At the HSE06 with spin–orbit coupling level, electrons in Ga3AlO6 (P-1) shows a Seebeck coefficient at 300 K (doping 1e+18 per cm³) of -343 μV/K, a Seebeck coefficient at 300 K (doping 1e+19 per cm³) of -159 μV/K and a Seebeck coefficient at 300 K (doping 1e+20 per cm³) of -44 μV/K.

According to HSE06 with spin–orbit coupling, n-type conduction in rhombohedral Ba₂PCl (R3̄m, #166) has a Seebeck coefficient at 300 K (doping 1e+18 per cm³) of -508 μV/K, a Seebeck coefficient at 300 K (doping 1e+19 per cm³) of -312 μV/K, a Seebeck coefficient at 300 K (doping 1e+20 per cm³) of -134 μV/K and a Seebeck coefficient at 300 K (doping 1e+21 per cm³) of -34 μV/K.

At the r²SCAN with spin–orbit coupling level, electrons in ZnPSeS2 (C2/m) shows a Seebeck coefficient at 300 K (doping 1e+18 per cm³) of -342 μV/K, a Seebeck coefficient at 300 K (doping 1e+19 per cm³) of -161 μV/K, a Seebeck coefficient at 300 K (doping 1e+20 per cm³) of -77 μV/K and a Seebeck coefficient at 300 K (doping 1e+21 per cm³) of -54 μV/K.

At the HSE06 with spin–orbit coupling level, holes in MoTeO6 (R-3) shows a Seebeck coefficient at 300 K (doping 1e+18 per cm³) of 742 μV/K, a Seebeck coefficient at 300 K (doping 1e+19 per cm³) of 544 μV/K, a Seebeck coefficient at 300 K (doping 1e+20 per cm³) of 346 μV/K and a Seebeck coefficient at 300 K (doping 1e+21 per cm³) of 151 μV/K.

At the HSE06 with spin–orbit coupling level, hole transport in orthorhombic MgPdPt₂O₆ (Cmmm, #65) shows a Seebeck coefficient at 300 K (doping 1e+18 per cm³) of 644 μV/K, a Seebeck coefficient at 300 K (doping 1e+19 per cm³) of 446 μV/K, a Seebeck coefficient at 300 K (doping 1e+20 per cm³) of 254 μV/K and a Seebeck coefficient at 300 K (doping 1e+21 per cm³) of 85 μV/K.

At the HSE06 with spin–orbit coupling level, hole transport in monoclinic PtGeSeS₂ (C2/m, #12) shows a Seebeck coefficient at 300 K (doping 1e+18 per cm³) of 477 μV/K, a Seebeck coefficient at 300 K (doping 1e+19 per cm³) of 282 μV/K, a Seebeck coefficient at 300 K (doping 1e+20 per cm³) of 110 μV/K and a Seebeck coefficient at 300 K (doping 1e+21 per cm³) of 25 μV/K.

At the r²SCAN with spin–orbit coupling level, n-type conduction in monoclinic SrZrV₂O₈ (C2/m, #12) shows a Seebeck coefficient at 300 K (doping 1e+18 per cm³) of -545 μV/K, a Seebeck coefficient at 300 K (doping 1e+19 per cm³) of -349 μV/K, a Seebeck coefficient at 300 K (doping 1e+20 per cm³) of -167 μV/K and a Seebeck coefficient at 300 K (doping 1e+21 per cm³) of -36 μV/K.

According to r²SCAN with spin–orbit coupling, electrons in Bi2MgS4 (C2/m) has a Seebeck coefficient at 300 K (doping 1e+18 per cm³) of -562 μV/K, a Seebeck coefficient at 300 K (doping 1e+19 per cm³) of -364 μV/K, a Seebeck coefficient at 300 K (doping 1e+20 per cm³) of -168 μV/K and a Seebeck coefficient at 300 K (doping 1e+21 per cm³) of -10 μV/K.

According to r²SCAN with spin–orbit coupling, holes in Na2ZnSiO4 (Pc) (remark: The holes are so heavy that they may hop rather than move in bands, which the calculation assumes) has a Seebeck coefficient at 300 K (doping 1e+18 per cm³) of 750 μV/K, a Seebeck coefficient at 300 K (doping 1e+19 per cm³) of 552 μV/K, a Seebeck coefficient at 300 K (doping 1e+20 per cm³) of 354 μV/K and a Seebeck coefficient at 300 K (doping 1e+21 per cm³) of 166 μV/K.

According to HSE06 with spin–orbit coupling, hole transport in triclinic Tl₃SbS₄ (P1̄, #2) has a Seebeck coefficient at 300 K (doping 1e+18 per cm³) of 577 μV/K, a Seebeck coefficient at 300 K (doping 1e+19 per cm³) of 379 μV/K, a Seebeck coefficient at 300 K (doping 1e+20 per cm³) of 186 μV/K and a Seebeck coefficient at 300 K (doping 1e+21 per cm³) of 42 μV/K.

According to r²SCAN with spin–orbit coupling, n-type conduction in trigonal Sc₂O₂S (P3̄m1, #164) has a Seebeck coefficient at 300 K (doping 1e+18 per cm³) of -530 μV/K, a Seebeck coefficient at 300 K (doping 1e+19 per cm³) of -333 μV/K, a Seebeck coefficient at 300 K (doping 1e+20 per cm³) of -152 μV/K and a Seebeck coefficient at 300 K (doping 1e+21 per cm³) of -41 μV/K.

At the HSE06 with spin–orbit coupling level, hole transport in tetragonal Ba₃Sc₂O₆ (I4/mmm, #139) shows a Seebeck coefficient at 300 K (doping 1e+18 per cm³) of 579 μV/K, a Seebeck coefficient at 300 K (doping 1e+19 per cm³) of 381 μV/K, a Seebeck coefficient at 300 K (doping 1e+20 per cm³) of 191 μV/K and a Seebeck coefficient at 300 K (doping 1e+21 per cm³) of 77 μV/K.

According to r²SCAN with spin–orbit coupling, hole transport in triclinic PdAu₂F₆ (P1̄, #2) (remark: The undoped crystal's own electrons and holes change the coefficient by 10 μV/K or more up to 10²⁰ per cm³ at 600 K and up to 10²¹ at 900 K, and the second set's often at heavier doping and lower temperature too. Those values, of which some even have their sign reversed, hang on the gap, and on giving electrons and holes the same relaxation time. r2SCAN usually makes a gap too narrow. HSE06 gives these bands a gap of 1.90 eV; The holes are so heavy that they may hop rather than move in bands, which the calculation assumes) has a Seebeck coefficient at 300 K (doping 1e+18 per cm³) of 726 μV/K, a Seebeck coefficient at 300 K (doping 1e+19 per cm³) of 530 μV/K, a Seebeck coefficient at 300 K (doping 1e+20 per cm³) of 335 μV/K and a Seebeck coefficient at 300 K (doping 1e+21 per cm³) of 162 μV/K.

According to r²SCAN with spin–orbit coupling, n-type conduction in monoclinic ordered CuGaTe₀.₅S₁.₅ (C2, #5) has a Seebeck coefficient at 300 K (doping 1e+18 per cm³) of -258 μV/K, a Seebeck coefficient at 300 K (doping 1e+19 per cm³) of -98 μV/K and a Seebeck coefficient at 300 K (doping 1e+20 per cm³) of -29 μV/K.

At the HSE06 with spin–orbit coupling level, n-type conduction in trigonal ordered MoSe₀.₅S₁.₅ (P3m1, #156) shows a Seebeck coefficient at 300 K (doping 1e+18 per cm³) of -525 μV/K, a Seebeck coefficient at 300 K (doping 1e+19 per cm³) of -327 μV/K, a Seebeck coefficient at 300 K (doping 1e+20 per cm³) of -136 μV/K and a Seebeck coefficient at 300 K (doping 1e+21 per cm³) of -51 μV/K.

According to HSE06 with spin–orbit coupling, electrons in Mg2ZnO3 (P-3m1) has a Seebeck coefficient at 300 K (doping 1e+18 per cm³) of -352 μV/K, a Seebeck coefficient at 300 K (doping 1e+19 per cm³) of -168 μV/K and a Seebeck coefficient at 300 K (doping 1e+20 per cm³) of -47 μV/K.

According to HSE06 with spin–orbit coupling, holes in Ba3CaSe4 (Cmmm) has a Seebeck coefficient at 300 K (doping 1e+18 per cm³) of 512 μV/K, a Seebeck coefficient at 300 K (doping 1e+19 per cm³) of 317 μV/K, a Seebeck coefficient at 300 K (doping 1e+20 per cm³) of 142 μV/K and a Seebeck coefficient at 300 K (doping 1e+21 per cm³) of 57 μV/K.

At the r²SCAN with spin–orbit coupling level, n-type conduction in schiavinatoite (NbBO₄) shows a Seebeck coefficient at 300 K (doping 1e+18 per cm³) of -753 μV/K, a Seebeck coefficient at 300 K (doping 1e+19 per cm³) of -555 μV/K, a Seebeck coefficient at 300 K (doping 1e+20 per cm³) of -357 μV/K and a Seebeck coefficient at 300 K (doping 1e+21 per cm³) of -166 μV/K.

At the r²SCAN with spin–orbit coupling level, n-type conduction in triclinic La₂Ti₃O₉ (P1̄, #2) shows a Seebeck coefficient at 300 K (doping 1e+18 per cm³) of -673 μV/K, a Seebeck coefficient at 300 K (doping 1e+19 per cm³) of -475 μV/K, a Seebeck coefficient at 300 K (doping 1e+20 per cm³) of -277 μV/K and a Seebeck coefficient at 300 K (doping 1e+21 per cm³) of -74 μV/K.

According to HSE06 with spin–orbit coupling, hole transport in triclinic ZnIn₂TeSe₃ (P1, #1) has a Seebeck coefficient at 300 K (doping 1e+18 per cm³) of 408 μV/K, a Seebeck coefficient at 300 K (doping 1e+19 per cm³) of 222 μV/K, a Seebeck coefficient at 300 K (doping 1e+20 per cm³) of 90 μV/K and a Seebeck coefficient at 300 K (doping 1e+21 per cm³) of 41 μV/K.

According to HSE06 with spin–orbit coupling, holes in Ba3ZrSn2O9 (P-3m1) has a Seebeck coefficient at 300 K (doping 1e+18 per cm³) of 733 μV/K, a Seebeck coefficient at 300 K (doping 1e+19 per cm³) of 535 μV/K, a Seebeck coefficient at 300 K (doping 1e+20 per cm³) of 338 μV/K and a Seebeck coefficient at 300 K (doping 1e+21 per cm³) of 151 μV/K.

At the r²SCAN with spin–orbit coupling level, holes in C10H24BrN2NaO5 (C2) (remark: The holes are so heavy that they may hop rather than move in bands, which the calculation assumes) shows a Seebeck coefficient at 300 K (doping 1e+18 per cm³) of 774 μV/K, a Seebeck coefficient at 300 K (doping 1e+19 per cm³) of 576 μV/K, a Seebeck coefficient at 300 K (doping 1e+20 per cm³) of 377 μV/K and a Seebeck coefficient at 300 K (doping 1e+21 per cm³) of 173 μV/K.

According to HSE06 with spin–orbit coupling, hole transport in α-LiFeO2-type LiInO₂ has a Seebeck coefficient at 300 K (doping 1e+18 per cm³) of 669 μV/K, a Seebeck coefficient at 300 K (doping 1e+19 per cm³) of 470 μV/K, a Seebeck coefficient at 300 K (doping 1e+20 per cm³) of 273 μV/K and a Seebeck coefficient at 300 K (doping 1e+21 per cm³) of 87 μV/K.

According to r²SCAN with spin–orbit coupling, hole transport in cubic BaSi₂ (remark: The undoped crystal's own electrons and holes change the coefficient by 10 μV/K or more up to 10¹⁸ per cm³ at 300 K, up to 10²⁰ at 600 K and up to 10²⁰ at 900 K, and the second set's often at heavier doping and lower temperature too. Those values hang on the gap, and on giving electrons and holes the same relaxation time. r2SCAN usually makes a gap too narrow. HSE06 gives these bands a gap of 0.36 eV) has a Seebeck coefficient at 300 K (doping 1e+18 per cm³) of 263 μV/K, a Seebeck coefficient at 300 K (doping 1e+19 per cm³) of 254 μV/K, a Seebeck coefficient at 300 K (doping 1e+20 per cm³) of 108 μV/K and a Seebeck coefficient at 300 K (doping 1e+21 per cm³) of 18 μV/K.

According to r²SCAN with spin–orbit coupling, n-type conduction in orthorhombic Ca₂SnO₄ (Cmce, #64) has a Seebeck coefficient at 300 K (doping 1e+18 per cm³) of -387 μV/K, a Seebeck coefficient at 300 K (doping 1e+19 per cm³) of -198 μV/K and a Seebeck coefficient at 300 K (doping 1e+20 per cm³) of -61 μV/K.

At the HSE06 with spin–orbit coupling level, electrons in SrAl2O4 (P21) shows a Seebeck coefficient at 300 K (doping 1e+18 per cm³) of -384 μV/K, a Seebeck coefficient at 300 K (doping 1e+19 per cm³) of -196 μV/K and a Seebeck coefficient at 300 K (doping 1e+20 per cm³) of -59 μV/K.

According to HSE06 with spin–orbit coupling, hole transport in orthorhombic Sc₂TeS₂ (Immm, #71) has a Seebeck coefficient at 300 K (doping 1e+18 per cm³) of 373 μV/K, a Seebeck coefficient at 300 K (doping 1e+19 per cm³) of 187 μV/K, a Seebeck coefficient at 300 K (doping 1e+20 per cm³) of 61 μV/K and a Seebeck coefficient at 300 K (doping 1e+21 per cm³) of 34 μV/K.

According to r²SCAN with spin–orbit coupling, electrons in monoclinic BaBiO3 (C2/m) (remark: The undoped crystal's own electrons and holes change the coefficient by 10 μV/K or more up to 10¹⁸ per cm³ at 300 K, up to 10¹⁹ at 600 K and up to 10²⁰ at 900 K, and the second set's often at heavier doping and lower temperature too. Those values hang on the gap, and on giving electrons and holes the same relaxation time. r2SCAN usually makes a gap too narrow. HSE06 gives these bands a gap of 0.59 eV) has a Seebeck coefficient at 300 K (doping 1e+18 per cm³) of -320 μV/K, a Seebeck coefficient at 300 K (doping 1e+19 per cm³) of -191 μV/K and a Seebeck coefficient at 300 K (doping 1e+20 per cm³) of -71 μV/K.

At the r²SCAN with spin–orbit coupling level, hole transport in rhombohedral AgSb(SO₄)₂ (R3̄, #148) shows a Seebeck coefficient at 300 K (doping 1e+18 per cm³) of 797 μV/K, a Seebeck coefficient at 300 K (doping 1e+19 per cm³) of 599 μV/K, a Seebeck coefficient at 300 K (doping 1e+20 per cm³) of 400 μV/K and a Seebeck coefficient at 300 K (doping 1e+21 per cm³) of 203 μV/K.

At the HSE06 with spin–orbit coupling level, hole transport in tetragonal AgCuAl₂Se₄ (I4̄2m, #121) shows a Seebeck coefficient at 300 K (doping 1e+18 per cm³) of 482 μV/K, a Seebeck coefficient at 300 K (doping 1e+19 per cm³) of 298 μV/K, a Seebeck coefficient at 300 K (doping 1e+20 per cm³) of 159 μV/K and a Seebeck coefficient at 300 K (doping 1e+21 per cm³) of 64 μV/K.

According to HSE06 with spin–orbit coupling, hole transport in cubic Yb₄Mg₄Fe₃H₂₂ (P4̄3m, #215) (remark: The holes are so heavy that they may hop rather than move in bands, which the calculation assumes) has a Seebeck coefficient at 300 K (doping 1e+18 per cm³) of 962 μV/K, a Seebeck coefficient at 300 K (doping 1e+19 per cm³) of 763 μV/K, a Seebeck coefficient at 300 K (doping 1e+20 per cm³) of 565 μV/K and a Seebeck coefficient at 300 K (doping 1e+21 per cm³) of 367 μV/K.

According to HSE06 with spin–orbit coupling, electrons in CdAlSbS (R3m) has a Seebeck coefficient at 300 K (doping 1e+18 per cm³) of -276 μV/K, a Seebeck coefficient at 300 K (doping 1e+19 per cm³) of -109 μV/K and a Seebeck coefficient at 300 K (doping 1e+20 per cm³) of -30 μV/K.